Simulation summary

Formula & Symmetry & Case & Method & Remark & Result \\
\hline
tetragonal Ag3Te2 & P-421m & (001) face, 20.5 Å film & MS-B86bl & - & WF 4.89 eV \\
hexagonal BaSrRh6Zn4 & P6/mmm & - & DFT (r2SCAN) & - & θD^el 309.3 K \\
tetragonal RuPt2CuAl8 & P422 & substitutional gallium on the platinum site (next to 8 Al and 2 Cu), 1 in 8 & DFT (r2SCAN) & doubtful: the cells may differ in a second way, such as a distortion that only some of them made, so their differences needn't come from the stated change & DOS near EF (about ±0.4 eV) 0.400 states/eV per atom \\
tetragonal U2N2Te & I4/mmm & (101) face, 3.7 Å film & hybrid DFT (HSE06) & - & ionization potential 3.01 eV \\
trigonal Ba2SH2 & P-3m1 & - & hybrid DFT (HSE06) & - & lattice parameter a 4.501 Å; c-axis lattice parameter 7.322 Å \\
cubic Mg4Rh7As6 & Im-3m & substitutional manganese on the magnesium site, 1 in 8 & DFT (r2SCAN) & - & lattice parameter a 8.079 Å; doped-site bond distance d_avg, averaged over the 12 nearest neighbours 2.867 Å; ΔV/V (per-atom volumes) -0.193 % \\
orthorhombic YZn2Ge2 & Cmcm & - & HISS & - & theoretical electronic band gap 0.00 eV \\
monoclinic La4CoSnBi & P21/m & neutral tin vacancy, 28-atom cell & DFT (r2SCAN) & - & DOS near EF (about ±0.4 eV) 0.704 states/eV per atom \\